First-principles data

gas-phase dissociative ionization e⁻ + BH(NMe3) → BH⁺ + NMe3 + 2 e⁻
functional: ωB97M-V//ωB97X-D3(BJ)
remark: not checked against measurements; a ground state's spin is unsure
thermochemical threshold at 0 K: 10.80 eV

β-silicon nitride, Pd substitutional on Si (PdSi), net spin 1 μB at charge +1 and 2 μB at charge 0
functional: DD-r2SCAN
remark: the spin is unsure
(+/0) donor level above the valence band: 0.73 eV
(+/0) donor level below the conduction band: 6.22 eV

amorphous SiO2 with 1.4 free OH per nm², etch step (*O)3SiF + HF(g) + H2O(g) → (*O)2SiF2 + *OH + H2O(g) (HF breaking the Si-O back bond, with H2O as the proton's relay), at the Si that starts bonded to F at 1.58, O at 1.62, O at 1.64 and O at 1.66 Å, whose 1.66 Å bond breaks, 1.45 nm² cell
functional: HSE06-D3(BJ)//r2SCAN+rVV10
remark: not checked against measurements; a lower adsorbed state, with the proton already passed, may exist; one patch of a glass that a learned potential made; one site of one small amorphous model; the surface is metastable, as it has a lower form
coadsorption energy E_coads of both reactant molecules (negative = bound): -1.04 eV

gas-phase reaction Se(SiMe3)2 + H2O → Se(SiMe3)(OH) + SiHMe3
functional: PBE0-D3(BJ)
magnitude of the imaginary frequency at the transition state: 1656 1/cm
breaking O-H bond length in the transition state: 1.180 Å
breaking Se-Si bond length in the transition state: 3.055 Å
d(Si-H) of the forming bond in the transition state: 1.893 Å
d(Se-O) of the forming bond in the transition state: 2.084 Å

amorphous InGaZnO_x (In/Ga/Zn molar ratio 1/1/2), O vacancy holding one H (charge 0; as H on metal; the missing O was bonded to 2 Ga and 1 Zn; nearest metals Ga at 1.9 Å, Zn at 2.5 Å, Ga at 2.7 Å, Zn at 3.1 Å and Zn at 3.2 Å)
functional: HSE06 on r2SCAN geometries
remark: not checked against measurements; a learned potential made the glass; this form is never the stable one in HSE06
rms width of the whole ESR spectrum from In, Ga and H hyperfine coupling: 84.7 mT
standard deviation σ of the entire In, Ga and H hyperfine pattern in ESR after removing the nucleus with the largest contribution: 5.5 mT
spin delocalization (participation ratio, fraction of the ~160-atom cell): 0.026

the reaction SiH3Br* → SiH2Br* + H* on Si-terminated Mo5Si3(110)
functional: rev-vdW-DF2
remark: not checked against measurements
reaction energy with each species adsorbed separately: -0.75 eV

gaseous SnMe2(SiH3)⁺, singlet, cation of: dimethyl(silyl)tin
functional: ωB97X-D3(BJ)
centre-to-ligand Sn–C distance: 2.102 Å
d(Sn–Si): 2.554 Å
bond angle ∠(C–Sn–C): 114 deg
θ_min(C–Sn–Si): 123 deg
maximum C-Sn-Si angle: 124 deg

single gas-phase pair of neutral Cl atoms, lowest electronic state found, head-on collision, by centre-of-mass energy
functional: scalar-relativistic Hartree-Fock
remark: not checked against measurements
minimum internuclear distance at a collision energy of 1000 eV: 0.4408 Å
minimum internuclear distance at a collision energy of 3000 eV: 0.2786 Å

InGaZnO₄ (amorphous, quench rate = 3 K/ps), O atom (bonded to 2 In, 1 Ga and 1 Zn; 3.96 Å from the defect) at interstitial H (charge +1; as a hydroxyl; nearest metals Zn at 2.3 Å, Ga at 2.4 Å, Zn at 2.4 Å, In at 2.6 Å and Zn at 2.7 Å)
functional: LAK on r2SCAN geometries
remark: such values missed their lab check; a learned potential made the glass; the sign means little, as η is near 1
¹⁷O quadrupole coupling constant (C_Q): -3.24 MHz

molecule of O₂ occupying an interstice of the amorphous Ga₂O₃ network, charge -2, as a peroxide ion, with O bonded to Ga at 1.94 Å, Ga at 2.06 Å, and O bonded to Ga at 2.05 Å, Ga at 2.06 Å
functional: DFT-r2SCAN
remark: a learned potential made the glass
bond length d(O-O): 1.469 Å
highest harmonic LVM wavenumber of the defect in a rigid host: 888 1/cm
mean QTAIM charge of those O atoms: -0.71 e

the gas-phase ion-pair formation e⁻ + MoPhF5 → MoPhF4⁺ (rearranged) + F⁻ + e⁻
functional: B2GP-PLYP-D3(BJ)//ωB97X-D3(BJ)
remark: not checked against measurements; a ground state's spin is unsure
thermochemical threshold at 0 K: 8.49 eV

CH₃CHCHC on a NiSi(010) surface terminated by both Ni and Si atoms (indexed with b < a < c)
functional: rev-vdW-DF2
minimum bond length from adsorbed-species carbon to surface silicon: 1.90 Å
minimum bond length from adsorbed-species carbon to surface nickel: 2.24 Å
longest C-C bond length in the adsorbate: 1.53 Å
longest C-H bond length in the adsorbate: 1.11 Å

amorphous hydrogenated silicon carbide (a-SiC:H) containing 42 at.% hydrogen (Si₄₀C₄₄H₆₀ model), reaction Si-H + H2O → Si-OH + H2 of one molecule with one Si-H bond, at one 1.48 Å bond picked as typical, with the attacked Si bonded to H at 1.48, C at 1.87, C at 1.89 and C at 1.90 Å, and the leaving H to 1 Si
functional: rev-vdW-DF2 on r2SCAN+rVV10 geometries
remark: the same calculation in r2SCAN+rVV10 missed its lab check on reaction energies; the glass is a bond-switching model
overall reaction energy from the separated molecule and glass to the reacted glass and gaseous by-product (negative if exothermic): -0.65 eV

atomic P adsorbed on Si-terminated MnP-type RhSi(011) (axes b < a < c)
functional: RPBE//rev-vdW-DF2
remark: the same calculation in rev-vdW-DF2 missed its lab check
formation energy relative to PH₃(g) and H₂(g): -0.57 eV

the gas-phase dissociation C3H6 → CH3CHCH + H, parent molecule: propene
functional: CCSD(T)//ωB97X-D3(BJ)
remark: not checked against measurements
BDE(0 K): 4.73 eV

Mg₂Ir₅GeB₂ (space group P4/mbm, #127), r2SCAN structure
functional: LAK + Boltzmann transport with a constant mean free path
remark: not checked against measurements
three-axis average of the transverse orbital MR at a field-mean free path product of 100 T nm: 3.6 %
three-axis average of the transverse orbital MR at a field-mean free path product of 1000 T nm: 84 %
orbital Δρ∥/ρ0 averaged over three axes at Bℓ = 100 T·nm: 2.4 %
orbital Δρ∥/ρ0 averaged over three axes at Bℓ = 1000 T·nm: 45 %

Sb atom dissolved interstitially in amorphous Si₂N₂O, charge +1, Fermi level at mid-gap, mean over cells' lowest sites
functional: HSE06 on r2SCAN geometries
remark: not checked against measurements; a learned potential made the glass; the guest binds to a flaw of the glass in some cells
solution energy relative to a free Sb atom: 0.25 eV

amorphous In-Zn oxide (In:Zn = 5:1), In atom (neighbours O at 2.04, 2.06 and 2.07 Å; nearest metal Zn at 3.09 Å; 1.73 Å from the defect) with the most spin in its sphere at an O vacancy (charge +1; the missing O was bonded to 1 In and 2 Zn; nearest metals In at 1.7 Å, Zn at 2.1 Å, Zn at 2.7 Å, In at 3.6 Å and In at 3.6 Å)
functional: HSE06 on r2SCAN geometries
remark: not checked against measurements; a learned potential made the glass; this method's Ga and In couplings were 30 to 70% too small in two measured radicals; the isotropic part lacks core polarization; this form is never the stable one in HSE06
isotropic part of the ¹¹⁵In hyperfine tensor: 3637 MHz
principal ¹¹⁵In hyperfine coupling constant of least magnitude: 3522 MHz
¹¹⁵In A-tensor principal value (middle by absolute value): 3524 MHz
principal hyperfine parameter Aii of ¹¹⁵In (largest in magnitude): 3864 MHz

Be-Sn co-doped wurtzite GaN with 16.7% Be and 16.7% Sn on the cation sites, stress-free, one quasi-random Ga32Be8Sn8N48 cell, lowest unconstrained path found for polarization reversal in 48 formula units
functional: r2SCAN+rVV10
cell volume per cation at the saddle point: 23.07 Å³
c/a at the transition state: 1.646
computed E_gap (at the transition state): 1.37 eV

NH₃ adsorbed on the Al-terminated Al₃Ta(110) surface
functional: optB88-vdW//rev-vdW-DF2
remark: the same calculation in rev-vdW-DF2 missed its lab check on binding energies
ΔG of adsorption at 200 °C and a pressure of 10 Pa, harmonic adsorbate model: 0.22 eV
ΔG of adsorption at 300 °C and a pressure of 10 Pa, harmonic adsorbate model: 0.43 eV
ΔG of adsorption at 400 °C and a pressure of 10 Pa, harmonic adsorbate model: 0.64 eV

H-terminated Ge(100)-(2×1) (one H per dimer atom), band of the Ge-H stretch of GeH bonded to three Ge (one mode per cell) at the reacting site before the step Ge-H* + SiMe3(NMe2) → Ge-NMe2* + SiHMe3, 1.3 nm² cell
functional: DFT-PBEsol
remark: not checked against measurements
absolute IR intensity A per cell (E-field perpendicular to the surface): 22 km/mol

Ta(NMe2)5 adsorbed on amorphous Al2O3 with 7.2 OH per nm², coverage 0.45 per nm², intact
functional: RPBE-D3//r2SCAN+rVV10
remark: not checked against measurements; partly dissociated, with a bond stretched by over 18%; one small patch, and a learned potential made the glass; the surface is metastable, as it has a lower form; at best metastable, as a reacted form is lower in r2SCAN+rVV10; a bond of the surface opens
adsorbate binding energy Eb (more negative = stronger binding): -1.40 eV

monoclinic (P21/c) Hf0.5Zr0.5O2 with S on 3.12% of the anion sites, stress-free, one quasi-random Hf16Zr16O62S2 cell
functional: r2SCAN+rVV10
mass density: 7.997 g/cm3
effective phonon frequency of the polar modes: 335 1/cm

clean (100) surface of TiN, WF6 adsorbed on a full inhibitor layer of aniline (bound by aniline → C6H6N* + ½ H2; 4.5 per nm²), 1.78 nm² cell
functional: transition-state theory on r2SCAN+rVV10
remark: not checked against measurements; with estimated vibrations
activation energy for molecular desorption from the Arrhenius equation at 400 °C: 0.43 eV
lg(A/s⁻¹) for desorption of the undissociated molecule, T = 400 °C: 15.5
250 °C rate constant for desorption as the intact molecule, as log10(k/s⁻¹): 11.3
400 °C rate constant for desorption as the intact molecule, as log10(k/s⁻¹): 12.3
550 °C rate constant for desorption as the intact molecule, as log10(k/s⁻¹): 12.9

Mo₂SbS₂ (space group P2₁/m, #11), r2SCAN structure, axes b < a < c
functional: r2SCAN + SOC + Boltzmann transport with a constant mean free path
remark: the same calculation in r2SCAN missed its lab check; so anisotropic that a polycrystal's value can lie far from the mean
low-field ordinary Hall constant at 295 K, averaged over field directions (positive if hole-like): 4.27 ×10⁻¹⁰ m³/C

tetragonal (P42/nmc) ZrO2 with La on 6.25% of the cation sites and Ta on 6.25% of the cation sites, clamped to the polar phase's (001) plane at -2% biaxial strain, in its own lowest orientation, one quasi-random Zr28La2Ta2O64 cell
functional: r2SCAN+rVV10
mass density: 6.452 g/cm3
effective phonon frequency of the polar modes: 213 1/cm

gas-phase reaction SiF(CH3)3 → SiF(CH2)(CH3) + CH4
functional: r2SCAN-D4//PBE0-D3(BJ)
remark: the same calculation in ωB97M-V missed its lab check on main-group barriers
one-step enthalpy of activation, 298 K: 350.6 kJ mol⁻¹

Si–O bond cleavage by aqueous HF₂⁻ in the low-k organosilicate cluster model Si(CH₃)₂(OH)-OH, 3 further explicit waters, etchant at 1 mol/L, an alternative to the lowest path found, associative path
functional: LC-ωPBE-D3(BJ)/SMD//B3LYP-D4
remark: this method missed its lab check
largest free energy barrier at 25 °C measured from the reactants or any preceding minimum: 70.6 kJ mol⁻¹

H-transfer step from adsorbed SiH₃OH to the Mo(321) surface, SiH₃OH* → SiH₂OH* + H*
functional: r2SCAN+rVV10//rev-vdW-DF2
remark: the same calculation in rev-vdW-DF2 missed its lab check; it probably has a faster way to split
activation barrier relative to the adsorbed reactant: 0.08 eV
ETS relative to the gas-phase reactant: -2.66 eV

ZnF₂(110), reaction Zn(C2H5)* + F* + Zn(C2H5)2(g) → Zn(C2H5)2* + ZnF(C2H5)(g) at a top Zn atom (originally bonded to 5 F), 1.65 nm² cell
functional: HSE06-D3(BJ)//r2SCAN+rVV10
remark: not checked against measurements; a state may be metastable
reaction energy for uptake of the ligand: 1.54 eV

Rh(CH2CHCH2)2(CH2CHCH) adsorbed on Rh(211)
functional: optB88-vdW//rev-vdW-DF2
remark: the same calculation in rev-vdW-DF2 missed its lab check
formation energy with Rh(s), CH₄(g) and H₂(g) as reference states: 6.27 eV

SiI₃OC(CH₃)(CHC(CH₃)(O))(a) fragmentation to acac(a) + SiI₃(a) on (110)-oriented CsCl-type RuSi with Ru and Si in the terminating layer, acac: acetylacetonate
functional: harmonic transition-state theory on r2SCAN+rVV10//rev-vdW-DF2
remark: the same calculation in rev-vdW-DF2 missed its lab check on barriers; it probably has a faster way to split; only an estimate, as no saddle converged
log10 of the site-normalized backward rate constant in s⁻¹ at unit coverages, 300 °C: -4.4
base-10 logarithm of the reactive sticking coefficient at 300 °C: 0.0